First-principles data

Calculations on Pb on Zn's site in ZnInGaO4 [R3m] (ordered model, charge +2) with HSE06 (remark: its small supercell probably lowers the symmetry) yield an on-site force constant of Pb along the softest direction of 25.0 eV/Å², an on-site force constant of Pb along the intermediate principal axis of 25.1 eV/Å² and an on-site force constant of Pb along the stiffest direction of 25.2 eV/Å².